Calculated properties

rev-vdW-DF2 gives Mo((CH3)3CN) adsorbed on Mo(110) precovered with 10.7 O per nm² (1.12 nm² cell) (remark: the layer rearranges into a higher form than its reference, and a lower one may exist; the layer has a lower arrangement that the search missed) a nearest-neighbor distance from adsorbate Mo to surface Mo of 2.32 angstrom, a shortest N–Mo bond length between adsorbate and surface of 2.16 angstrom, a maximum C-C bond length within the adsorbate of 1.54 angstrom, a Mo–N bond distance in the adsorbate of 1.98 angstrom and a C–N bond distance in the adsorbate of 1.51 angstrom.